DFT results

At the r2SCAN meta-GGA level, In on the Pb site in Rb$_{2}$CdPb (Cmcm, no. 63) (1 in every 8 substituted) shows a calculated gap between filled and empty levels of 0.177 eV.
According to r2SCAN meta-GGA, CsMnInCl$_{6}$(11-20) surface (P312, no. 149) (6.5 Å thick film) has an electron affinity of 3.84 eV.
According to DFT (PBEsol), Ta on the Zr site in Zr$_{2}$Co$_{3}$Si$_{4}$ (P2$_{1}$/c, no. 14) (1 in every 8 substituted) has a substitution energy of 0.91 eV.
At the MACE-MPA-0 (machine-learned potential) level, MgAuP (P3m1, no. 156) shows a formation energy of -0.36 eV per atom.
At the r2SCAN+SOC level, neutral Cu on the Zr site in ZrCuSn (P31m, no. 157) (27 atoms per supercell, pure elements as reference) (remark: doubtful: it includes the strain energy of another functional's geometry) shows a formation energy of 1.49 eV.
According to PET-MAD-S 1.6 (machine-learned potential), Zr$_{4}$GaSi (I422, no. 97) has a volume of 20.1 Å³ per atom.
According to PET-MAD-S 1.6 (machine-learned potential), Zr$_{4}$IrPt (P4/mcc, no. 124) has a shear modulus (Hill average) of 31.58 GPa, a Young's modulus (Hill average) of 87.52 GPa, an elastic constant C11 of 177.9 GPa, an elastic constant C12 of 129.0 GPa, an elastic constant C13 of 90.71 GPa and an elastic constant C33 of 175.5 GPa.
According to DFT (PBEsol), TiMnRhGe (F-43m, no. 216) has a lattice constant a of 5.910 Å, a density of 8.954 g/cm³, a mean distance to the nearest neighbour of 2.559 Å and a shortest distance between two atoms of 2.559 Å.